DFT results

Q: What does r2SCAN give for ordered Sb-for-Si substitution (1 per 16 Si sites) in Si in Fd-3m, no. 227 (neutral Si15Sb cell of symmetry F-43m, in tension along [111], other stresses relaxed)?
A: The volume change at 1% tensile strain is 0.5 %, the volume change at 2.5% tensile strain is 1.3 %, the volume change at 5% tensile strain is 2.8 %, the volume change at 7.5% tensile strain is 4.5 %, the volume change at 10% tensile strain is 6.5 % and the volume change at 12.5% tensile strain is 8.4 %.

Q: What does r2SCAN give for a Zn atom (bonded to 4 O; 2.63 Å from the defect) at an O vacancy holding two H (charge 0; as two H on metals; the missing O was bonded to 3 In and 1 Zn; nearest metals In at 1.9 Å, In at 2.5 Å, In at 2.5 Å, Zn at 2.6 Å and In at 3.6 Å) in amorphous multicomponent oxide with In, Ga and Zn cations in a mole ratio of 5:1:3 (remark: not checked against measurements; a learned potential made the glass; with the core hole its sign may differ)?
A: The initial-state Zn 1s core-level binding energy shift relative to the Zn average in the defect-free film is -0.01 eV and the initial-state zinc 1s core-electron binding energy minus that of the same atom without the defect is 0.06 eV.

Q: What does harmonic transition-state theory on optB88-vdW//rev-vdW-DF2 give for the reaction Rh(cod)(Cp)* → Rh(cod)* + (Cp)* on Rh(111) precovered with 5.1 O per nm² (1.57 nm² cell, cod: 1,5-cyclooctadiene) (remark: the same calculation in rev-vdW-DF2 missed its lab check on clean surfaces' barriers; any barrier to entering the layer is left out; the saddle is mainly another motion than the bond's breaking; may be too fast, as any rise to the separated fragments isn't counted)?
A: The log10 of the reactive uptake coefficient at 300 °C, excluding site blocking by the layer is 0.0.

Task: estimate the ωB97X-D3(BJ) result for gaseous TaCl4(OH) (name: tetrachloro(hydroxo)tantalum).
Answer: zero-point energy correction 0.510 eV, lowest harmonic vibrational wavenumber 67 1/cm and highest harmonic vibrational frequency 3893 1/cm